Simulation summary

α-cristobalite SiO2(101) surface with 4.9 single silanol groups per nm², band of the Si-H stretch of SiH3 bonded to O (the higher in wavenumber of 2 such; 2 modes per cell) at the reacting site before the step O-SiH3* + H2O → O-SiH2(OH)* + H2 (earlier: SiH3(NiPr2) binds at O-H and loses NiPr2 as HNiPr2), cell area 1.6 nm² | r2SCAN+rVV10 | mean bond distance of the stretching bonds 1.479 Å | k_∥ (Cartesian, interatomic, along the bond) 17.0 eV/Å²
Si(100)-(2×1), with one H on each dimer atom, band of the Mo-Cl stretch of Cl bonded to Mo (mixed with the motion of the slab's own bonds; one mode per cell) at the reacting site after the step Si-H* + MoCl5 → Si-MoCl4* + HCl, 1.2 nm² cell | r2SCAN+rVV10 (remark: the product may have lower forms) | mean bond distance of the stretching bonds 2.309 Å | k_∥ (Cartesian, interatomic, along the bond) 9.3 eV/Å²